First-principles data

Compound; System; Theory; Remark; net Bader charge of the oxygen atom in the ground state [e]; Bader charge on core-ionised O, counting the hole's positive charge [e]
low-cristobalite SiO₂ (101) facet terminated by single silanols at 4.9/nm²; "surface O atom (bonded to Si, and to Sn of the adsorbate; 0.4 Å below the adsorbate-free surface's top heavy atom) beside the adsorbed product of the step O-Sn(NMe2)3* + O3 → O-Sn(NMe2)2(NMeCH2-OOOH)* (earlier: Sn(NMe2)4 binds at O-H and loses NMe2 as HNMe2), coverage 0.61 per nm²"; r²SCAN on r²SCAN+rVV10 geometries; the product may have lower forms; -1.48; -0.84